First-principles data

[HSE06 hybrid DFT] nitrogen on the oxygen site near the interface of a-HfO2 on a-InGaZn4O7, mixed Ga/Zn coordination (1 Ga, 2 Zn), 4.0 Å inside a-InGaZn4O7 from interface 2 (remark: one site in one model; a metastable level; the glass itself may hold the carrier; includes a wider rearrangement of the stack; not converged with the cell's size; an unsure charge correction; this method missed its lab check; includes rebonding): optical (vertical) transition level ε_opt(+4→+5) with respect to the valence band maximum of amorphous InGaZn4O7 = 0.33 eV, E_relax after vertical transition (+4 → +5) = 1.97 eV, ΔQ between the relaxed geometries of charge states +5 and +4 = 10.8 amu^½ Å